Calculated properties

Formula & Space group & Case & Method & Result \\
\hline
RhSeSO8 & #8 & - & r2SCAN+D3(BJ) & largest atomic spin magnetic moment 0.575 Bohr magnetons \\
Mo2RhCo5 & Amm2 & - & hybrid DFT (HSE06) & D(E) averaged from about 0.2 eV below to about 0.2 eV above E_F 0.518 states/eV per atom; spin polarization P close to the Fermi level 3.70 %; largest atomic spin magnetic moment 1.891 Bohr magnetons \\
In2STe2 & C2/m & - & r2SCAN+D3(BJ) & atomic volume 34.9 A^3/atom \\
L12 Ni3Si & - & (110)-plane biaxial strain: +1% & AM05 & atomic volume 10.5 A^3/atom \\